{"compound": "InGaZnO4 (amorphous, low density, 5.24 g/cm³)", "system": "O atom (of a hydroxyl; neighbours Zn at 2.15 Å (which has 5 O), In at 2.21 Å (6 O), In at 2.31 Å (5 O); H at 0.967 Å; 0.97 Å from the defect) at interstitial H (charge -1; as a hydroxyl; nearest metals Zn at 2.6 Å, In at 2.7 Å, In at 2.7 Å, Ga at 3.0 Å and Ga at 3.3 Å)", "method": "HSE06 ΔSCF on r²SCAN geometries", "remark": "a learned potential made the glass; metals trap two of the electrons, and in HSE06 such forms are almost never as stable as charge +1; includes a lasting rearrangement of the glass; without the cell's charged background, about 0.2 eV higher per unit of positive charge", "core-level O 1s binding-energy shift (relative to its element's mean in the defect-free film) [eV]": 1.44}
{"compound": "α-cristobalite SiO2(101) with 4.9 single silanols per nm²", "system": "O atom (bonded to C and Al; accepting an H bond from O; one of 2 alike) of intact adsorbed Al(OMe)3, coverage 0.61 per nm²", "method": "HSE06 ΔSCF on r²SCAN+rVV10 geometries", "remark": "not checked against measurements", "core-level O 1s binding-energy shift (relative to O bonded to C and Al in gaseous Al(OMe)3) [eV]": -0.53}